PrMoN2 in Pnma, #62 was studied in r²SCAN, where its bulk modulus B_0 equals 146 GPa.
GeSiTe3 in P-1, #2 was studied in r²SCAN, where its elastic shear modulus equals 4 GPa and its Young's modulus equals 10 GPa.
ScNb3C4 in Pm-3m, #221 was studied in r²SCAN, from the Fermi surface, where its mean plasma energy ħω_p equals 5.77 eV.
Within r²SCAN, zirconium germanate in I41/a, #88 is found to have a lattice thermal conductivity along the a axis at room temperature from the Boltzmann transport equation with r2SCAN of 15.12 W/mK, a κ_ph(300 K) parallel to b from the Peierls–Boltzmann equation at the r²SCAN level of 15.12 W/mK, a κ_ph ∥ c (300 K, BTE, r2SCAN) of 9.52 W/mK, a Λ at κ_cum/κ_L = 0.5 (r2SCAN phonon BTE, 300 K) of 33.4 nm, an isotopically pure average lattice thermal conductivity at room temperature (r2SCAN, BTE) of 13.55 W/mK and a four-phonon (4ph) share of scattering among the phonons responsible for heat transport at room temperature from the Peierls–Boltzmann equation in r2SCAN of 2.1 %.
ScGeSi in Cmcm, #63 was studied in r²SCAN, where its crystal density equals 4.56 g/cm3, its ΔE vs. competing phases equals 51 meV per atom, its cohesive energy (E_coh) equals 4.74 eV/atom and its density of states at the Fermi level equals 0.34 per eV per atom.
Cd3Te2S in P3m1 was studied in r²SCAN+rVV10, where its elastic shear modulus equals 14 GPa and its Young's modulus equals 38 GPa.
RbCu5S3 in Pmma, #51 was studied in r²SCAN, where its average volume per atom equals 18.0 A^3/atom.
Within HSE, LuBiS3 in Pnma is found to have a calculated minimum direct band gap of 2.37 eV, a calculated E_gap with SO coupling of 1.73 eV, a crystal density of 7.02 g/cm3 and a ΔE vs. competing phases of 36 meV per atom.